First-principles data

- amorphous InGaZnO4 (a-InGaZnO4), O atom (bonded to 2 In and 1 Zn; 3.64 Å from the defect) at an O vacancy holding one H (charge +1; as H on metal; the missing O was bonded to 3 In and 1 Ga; nearest metals In at 1.9 Å, In at 2.1 Å, Ga at 2.4 Å, In at 2.4 Å and Ga at 3.3 Å): r2SCAN meta-GGA (remark: such values missed their lab check; a learned potential made the glass; includes a lasting rearrangement of the glass) C_Q (e²qQ/h) of ¹⁷O 4.75 MHz, electric-field-gradient (EFG) asymmetry η 0.55
- gas-phase reaction SiH4 + HF → SiH3F + H2: transition-state theory on CCSD(T)//PBE0-D3(BJ) (remark: not checked against measurements; the barrier from the reactants' complex may be much higher) log10(k_obs/s⁻¹) under pseudo-first-order conditions, 100 Pa co-reactant, 200 °C -11.5, log10(k_obs/s⁻¹) under pseudo-first-order conditions, 100 Pa co-reactant, 300 °C -8.7, log10(k_obs/s⁻¹) under pseudo-first-order conditions, 100 Pa co-reactant, 400 °C -6.8
- diamond cubic elemental silicon (Fd-3m), yttrium interstitial, charge 0, spin 3/2, about Td symmetry, nucleus: Y with 10 Si at 2.56 to 2.84 Å, part of the defect and with the most spin: r2SCAN on HSE06 geometries (remark: hardly checked against measurements for such a metal; the ground state is unsure; probably depends on the cell's size; the orbital term is left out, and may be large; the isotropic part lacks core polarization) A_iso(⁸⁹Y) -0.78 MHz, A_dip(⁸⁹Y) (A∥ = A_iso + 2A_dip) 0.00 MHz
- gas-phase reaction Si(CH3)2(N(CH3)2)2 + SiH(NH2)3 → SiH(CH3)2(N(CH3)2) + Si(NH2)3(N(CH3)2), second reactant: a molecular model of a hydride on nitride; surface modeled: silicon nitride: ωB97X-D3(BJ) ΔS‡ (298 K, 1 bar, singlet path, vs. separated reactants) -219.9 J/(mol K), ΔZPE‡ (singlet, relative to separated reactants) 13.3 kJ/mol
- transition state of the gas-phase reaction Hf(CH3)2Cp2 + SiH3OH → Hf(OSiH3)(CH3)2Cp + CpH, singlet path; second reactant: a molecular model of a lone silanol, in its smallest model; surface modeled: silica: ωB97X-D3(BJ) incipient H–C bond distance 1.38 Å, BO_Mayer(H–C) of the forming bond 0.50
- clean Pt(111), Si atom (in C3H9Si; bonded to 3 C, and to Pt of the surface) of the adsorbed product of the step SiMe3(NMe2) → SiMe3* + NMe2*, adsorbed at a surface density of 0.94 × 10¹⁴ per cm²: r2SCAN on r2SCAN+rVV10 geometries (remark: the program warned about the relaxation's electronic state; the product may have lower forms) Si Bader charge (ground state) 2.63 e, Bader charge on Si in the core-hole state, including the charge of the hole 1.54 e, gain in QTAIM electron population of the adsorbate due to the core hole (exaggerates the charge transfer) 1.07
- surface-hydroxylated (0001) α-Al2O3 (areal density of bridging OH = 15.3 nm⁻²), surface O atom (bonded to H and 2 Al, and to Hf of the adsorbate; donating an H bond to O; level with the adsorbate-free surface's top heavy atom; one of 2 alike) beside the adsorbed product of the step O-H* + Hf(MeCp)2Me(OMe) → O-Hf(MeCp)2(OMe)* + CH4, adsorbed at a surface density of 0.73 × 10¹⁴ per cm²: r2SCAN+rVV10 (remark: the product may have lower forms) bonded O–H distance 0.98 Å, shortest O–Al bond length 1.85 Å, longest O–Al bond length 2.00 Å, surface–adsorbate O–Hf bond length 2.32 Å, H···A contact length of the donated hydrogen bond (A = O) 1.92 Å
- SiMe3Cl adsorbed on chlorinated monoclinic HfO2(-111), with 2.3 terminal Cl and 6.9 bridging Cl per nm², non-dissociative adsorption, θ = 0.76 nm⁻²: ωB97M-V//r2SCAN+rVV10 (remark: not checked against measurements) adsorption energy E_ads (negative = exothermic) -0.48 eV
- single gas-phase pair of neutral Kr and Tc atoms, energies in the center-of-mass system, collision at zero impact parameter, lowest state found: scalar-relativistic Hartree-Fock (remark: not checked against measurements) r_min(E = 1000 eV) 0.645 Å, r_min(E = 3000 eV) 0.4627 Å
- gas-phase ion-pair formation e⁻ + InMe(NHMe) → InMe⁻ + NHMe⁺ (rearranged) + e⁻: r2SCAN-D4//ωB97X-D3(BJ) (remark: not checked against measurements) E_th (thermochemical, 0 K) 7.21 eV
- free-standing rutile (P42/mnm) TiO2(001) slab with 10 cation layers, -2% in-plane biaxial strain, unpassivated: r2SCAN+rVV10 (remark: not checked against measurements; the k-mesh can miss a band edge) EA (bulk band edge, higher-vacuum-level surface) 3.83 eV, bulk-based EA of the surface with the lower E_vac 3.82 eV
- P21/c monoclinic phase of ZrO2 with Y dopants at 6.25% of cation sites and charge-neutralizing O vacancies at 1.56% of sites, polar-phase (001) in-plane lattice, ε_∥ = -1%, this phase in its lowest-energy epitaxial orientation, single quasirandom Zr30Y2O63 supercell: HSE06 on r2SCAN+rVV10 geometries (remark: not checked against measurements) highest occupied electronic level measured from that of the polar Pca2_1 film, with energies lined up at the anions -0.12 eV, ΔE_CBM vs polar Pca21 film (anion alignment) 0.23 eV